* SiO$_2$ on the basal planes of 4H-SiC, Si atom (bonded to 1 H at 1.70 Å and 3 C at 1.80 to 1.83 Å; bonded to the added H; 6.1 Å into the 4H-SiC from the interface at the Si face (0001) of 4H-SiC) at interstitial H (charge +1; 4.5 Å into the 4H-SiC from the interface at the Si face (0001) of 4H-SiC) in a stack: HSE06 hybrid DFT (remark: one small model of the interface) IAO-derived net atomic charge q(Si) in the ground state 1.13 e
* SiO2 on Si(001) (model 4), Si atom (bonded to 3 O at 1.62 to 1.64 Å and 1 Si at 2.36 Å; 1.1 Å into the amorphous SiO2 from the interface) in a stack: HSE06 hybrid DFT (remark: one small model of the interface) IAO-derived net atomic charge q(Si) in the ground state 1.47 e
* Si$_4$O$_5$N$_2$/Si(001), Si atom (bonded to 1 O at 1.64 Å, 2 N at 1.73 to 1.76 Å and 1 Si at 2.52 Å; 1.4 Å from the defect's centre; 5.0 Å into the amorphous Si4O5N2 from the interface) at an O vacancy (charge 0; 4.8 Å into the amorphous Si4O5N2 from the interface) in a stack: HSE06 hybrid DFT (remark: one small model of the interface) IAO-derived net atomic charge q(Si) in the ground state 1.19 e
* SiO$_2$/strained-Si$_{0.75}$Ge$_{0.25}$(001) (in-plane lattice constant of Si), Si atom (bonded to 3 O at 1.62 to 1.65 Å; 0.0 Å from the defect's centre; 3.6 Å into the amorphous SiO2 from the interface) at a Si dangling bond (backed by three O) (charge 0; spin moment 1 μB; 3.6 Å into the amorphous SiO2 from the interface) in a stack: HSE06 hybrid DFT (remark: one small model of the interface; the alloy is an ordered stand-in) IAO-derived net atomic charge q(Si) in the ground state 1.40 e